{"formula": "Cs2MgSnTe4", "sg": "I-42m", "case": "(100) slab, 9.0-Å-thick slab", "xc": "PBEsol", "ionization energy [eV]": 5.34}
{"formula": "CdVO3", "sg": "Pnma", "case": "neutral oxygen vacancy defect (4-fold site), periodic cell with 40 atoms", "xc": "r2SCAN", "net spin moment of the cell [μB]": 8, "largest spin moment on one atom [μB]": 0.799}
{"formula": "RbAgC2", "sg": "P4/mmm", "xc": "MS-PBEl", "theoretical widest gap near the Fermi level [eV]": 2.805, "theoretical gap between filled and empty levels [eV]": 2.805}
{"formula": "CsHS", "sg": "I4/m", "case": "Sb substituting for S, 1 in 8", "xc": "r2SCAN", "lattice constant a [Å]": 8.478, "lattice constant c [Å]": 9.209, "mean distance from the doped site to its nearest neighbour [Å]": 1.740, "change in volume per atom [%]": 4.807}
{"formula": "WP2", "sg": "C2/m", "case": "neutral phosphorus self-interstitial, W-rich case, periodic cell with 36 atoms", "xc": "BEEF-vdW", "remark": "doubtful: it includes the strain energy of another functional's geometry", "formation energy [eV]": 4.93}
{"formula": "ordered Hf0.25Zr0.75Se2", "sg": "R-3m", "case": "free-standing 2D crystal, 2 monolayers", "xc": "rVV10", "ionization energy [eV]": 5.71}
{"formula": "ScTi7As8", "sg": "Cm", "xc": "PET-MAD-S 1.6 (machine-learned potential)", "volume [Å³ per atom]": 17.7}
{"formula": "Ir2Co5", "sg": "R-3m", "case": "(11-20) slab, 3.9-Å-thick slab", "xc": "PBEsol", "magnetic moment [μB per atom]": 1.33}
{"formula": "BaHBr2", "sg": "P2/m", "case": "neutral barium vacancy defect (16-fold site), 32-atom supercell, elemental reference states", "xc": "SOGGA", "remark": "doubtful: it includes the strain energy of another functional's geometry", "formation energy [eV]": 8.98}
{"formula": "CuAgSb2", "sg": "Pm", "xc": "HSEsol", "theoretical band gap [eV]": 0.00}
{"formula": "MgScCu2Ga2", "sg": "P-3m1", "case": "(11-20) surface, 4.2 Å film", "xc": "PET-OMat-S (machine-learned potential)", "surface energy [J/m²]": 1.18}
{"formula": "Cu2ZnSnSe4", "sg": "I-42m", "xc": "AM05", "theoretical gap between filled and empty levels [eV]": 0.000}
{"formula": "NaMgCuF6", "sg": "P312", "case": "(11-20) slab, 10.3-Å-thick slab", "xc": "HSE06", "remark": "doubtful: the run may have ended in a false, metastable or unconverged electronic or spin state", "surface energy [J/m²]": 0.72}
{"formula": "Nb5GaSb2", "sg": "C2/c", "case": "neutral niobium-on-antimony antisite, periodic cell with 32 atoms", "xc": "HISS", "density of states within about 0.4 eV of the Fermi level [states/eV per atom]": 0.427}
{"formula": "YO2", "sg": "C2/m", "case": "(010) surface, 9.3 Å film", "xc": "HSE06", "theoretical band gap [eV]": 3.78}
{"formula": "Ti2CoCu3Al2", "sg": "Pm", "case": "neutral cobalt-on-copper antisite (next to 3 Al, 2 Co, 2 Cu and 2 Ti), periodic cell with 32 atoms", "xc": "PBEsol", "density of states within about 0.4 eV of the Fermi level [states/eV per atom]": 0.719}
{"formula": "HfCo6Zn5", "sg": "Cmmm", "case": "(010) slab, 12.2-Å-thick slab", "xc": "HSE06", "remark": "doubtful: the cells may be in different spin or electronic states, so their differences needn't come from the stated change", "density of states within about 0.2 eV of the Fermi level [states/eV per atom]": 0.424}
{"formula": "Au8Ag3In2", "sg": "Cmmm", "case": "neutral hydrogen in an interstitial position, periodic cell with 26 atoms", "xc": "rev-vdW-DF2", "density of states within about 0.4 eV of the Fermi level [states/eV per atom]": 0.293}
{"formula": "SrPdAuAs2", "sg": "P4/nmm", "case": "(100) slab, 4.5-Å-thick slab", "xc": "vdW-DF3-opt1", "remark": "doubtful: it includes the strain energy of another functional's geometry", "surface energy [J/m²]": 0.83}
{"formula": "MgSc2Ir", "sg": "Fm-3m", "case": "(110) slab, 9.4-Å-thick slab", "xc": "HSE06", "work function [eV]": 4.01}
{"formula": "Rb2CdNiF6", "sg": "Fm-3m", "case": "neutral fluorine vacancy defect, periodic cell with 30 atoms", "xc": "PBEsol+DMFT", "remark": "not the ground state", "largest lasting moment of a d shell in the paramagnet [μB]": 1.933, "largest instantaneous moment of a d shell [μB]": 1.950}
{"formula": "ordered Hf0.5Ti0.5Ni4", "sg": "P4/m", "xc": "PBEsol", "density of states within about 0.4 eV of the Fermi level [states/eV per atom]": 1.185, "shear modulus (Hill average) [GPa]": 67.31, "Young's modulus (Hill average) [GPa]": 182.1, "highest zone-centre vibration of the computed cell [cm⁻¹]": 256.6, "energy of mixing from TiNi4 and HfNi4 in the I4/m structure [meV/atom]": 4.656, "Poisson's ratio (Hill average)": 0.353}
{"formula": "ZrTiZnGa", "sg": "I-4m2", "case": "lithium substitutional on gallium, 12.5% Li-doped", "xc": "optB88-vdW", "density of states within about 0.4 eV of the Fermi level [states/eV per atom]": 0.806}
{"formula": "Sr2GdO4", "sg": "Pbam", "case": "(100) surface, 6.1 Å film", "xc": "r2SCAN", "largest spin moment on one atom [μB]": 6.784}